Computed values

Rb4TlBr5 (I4/m); r²SCAN+rVV10; cell volume per atom: 39 Å³ per atom
orthorhombic yttrium boride YB (Cmcm); r²SCAN+rVV10; C44: 30.8 GPa; C55: 57.7 GPa; C66: 41.0 GPa
monoclinic AgMg(SeO₃)₂ (C2/m); r²SCAN; principal EFG component V_zz at the Ag site: 5.08 ×10²¹ V/m²; Ag-site field-gradient asymmetry parameter: 0.66; principal EFG component V_zz at the Mg site: -1.68 ×10²¹ V/m²; Mg-site field-gradient asymmetry parameter: 0.22; magnitude of the Mg quadrupole coupling constant: 8.10 MHz; highest-frequency Mg NQR line: 2.41 MHz
monoclinic intermetallic Rh₆Ir₂Pt (C2/m); r²SCAN; reflectance at 450 nm: 77 %; reflectance at 550 nm: 81 %; reflectance at 633 nm: 81 %; reflectance at 650 nm: 81 %
Sc6As2TeSe3 (C2/m); r²SCAN; average interband dielectric loss factor ε″ over the 800–2500 nm band: 18
Mg6HgPb2 (P-62m); r²SCAN; maximum ρλ over the transport axes: 63.3 ×10⁻¹⁶ Ω m²
trigonal intermetallic NpRh₃Zn₂ (P3̄m1); r²SCAN; Zn 3d electron count per atom (filled states): 10; centre of gravity of the occupied Zn 3d states with respect to the Fermi energy: -7.26 eV
RbSn2BrCl4 (I4/mcm); HSE06; calculated minimum direct band gap: 3.45 eV; calculated band gap in the presence of spin-orbit coupling: 3.32 eV; calculated direct band gap with SOC: 3.37 eV